- Ni4SiGe3 (Pm), -1% uniaxial strain along [001]: DFT-PBEsol largest Si–ligand distance in the first coordination shell 2.421 Å, mean transverse strain ε_trans 0.325 %
- CdO₃Zn₂ (I4̄m2), -0.75% biaxial strain parallel to (001): PET-MAD-S 1.6+D3(BJ) (machine-learned potential) lowest zone-centre optic mode frequency (negative when imaginary) 76.22 cm^-1
- CrMoO₈Sr₂ (I4̄m2): MACE-MPA-0 (machine-learned potential) (remark: without LO-TO splitting) highest phonon wavenumber at q = 0 (without LO–TO splitting) 883 cm^-1
- PbSi2C3 (I-4m2): DFT (LDA) Hill-averaged shear modulus GH 141.7 GPa, Hill Young's modulus EH 339.3 GPa, elastic modulus C11 416.8 GPa, elastic modulus C12 32.47 GPa, elastic modulus C13 119.9 GPa
- CoNi₃Si₈ (Cmmm): DFT-PBE (remark: doubtful: it includes the strain energy of another functional's geometry) E_f -0.39 eV/atom
- Heusler Co₂GaMn (Fm3̄m), [110] axis strained uniaxially by +0.75%: DFT-PBE average volume per atom 11.7 Å3/atom
- half-Heusler PtSbSc: DFT (LDA) reciprocal of the direction-averaged inverse hole effective mass 0.244 m_0, Hill-averaged shear modulus GH 60.71 GPa, Hill Young's modulus EH 158.2 GPa, elastic modulus C11 199.5 GPa, elastic modulus C12 100.8 GPa
- N₃NbTi₂ (Pmmm), +1.5% [001]/[010] shear strain: DFT-r2SCAN average nearest-neighbour interatomic distance 2.137 Å, shortest center-to-vertex distance in the N coordination polyhedron 2.098 Å, largest N–ligand distance in the first coordination shell 2.177 Å
- TiNbAlC (P-6m2), +1% biaxial strain in the (0001) plane, other dimensions held: PW91 DOS within ~0.2 eV of EF 0.364 states/eV per atom
- Ge₂TaZr (Pmm2), [010] axis strained uniaxially by -2.4%: DFT-r2SCAN computed bandgap 0.00 eV
- calcite CaCO3 (R-3c), +1.6% biaxial strain in the (0001) plane, other dimensions held: r2SCAN+D4 reciprocal of the direction-averaged inverse hole effective mass 2.784 m_0, strain energy per atom -5.484 meV per atom, average in-plane stress (tensile positive) 3.437 GPa
- potassium metaarsenite (R3̄m): DFT-PBE lowest zone-centre optic mode frequency (negative when imaginary) -218.4 cm^-1
- CdCo₂MgO₄ (P3m1): PET-OMat-S (machine-learned potential) (remark: not the ground state) bulk modulus K 108 GPa
- CoZrN2Cl (F222), +3.6% biaxial strain in the (001) plane: DFT-PBEsol magnetization M 0.00 μB per atom
- As₂GaIn₄Sb₃ (Imm2): r2SCANh computed bandgap 0.42 eV
- ZnHfO3 (R3c): DFT-PBEsol (remark: doubtful) E_f -2.71 eV/atom
- BaNb₂O₆Sr (Fm3̄m): DFT-PBE E_f -2.83 eV/atom
- Mg2Zn3S3Se2 (R3m): DFT-PBEsol average volume per atom 21.8 Å3/atom
- ordered Hg₀.₅Zn₀.₅Te (P4̄m2), fixed CdZnTe₂ cell: revPBE+D3(BJ) (remark: without LO-TO splitting) highest phonon wavenumber at q = 0 (without LO–TO splitting) 187 cm^-1
- MgO₂Sn (P4/nmm): DFT (LDA) average volume per atom 14.0 Å3/atom
- ordered Si₀.₅Ge₀.₂₅Sn₀.₂₅ (R3m): SevenNet-l3i5 (machine-learned potential) E_f 0.08 eV/atom
- Ga₃InS₂Se₂ (P3m1), +1.2% biaxial strain parallel to (101̄0): PBE+D3(BJ) average volume per atom 24.6 Å3/atom
- Nb3Mo3RhAl (Pmm2): vdW-DF-C09 average volume per atom 15.9 Å3/atom
- CaZnO2 (P-4m2), +1.5% biaxial strain in the (001) plane, other dimensions held: MACE-MPA-0+D3(BJ) (machine-learned potential) (remark: without LO-TO splitting) highest phonon wavenumber at q = 0 (without LO–TO splitting) 442 cm^-1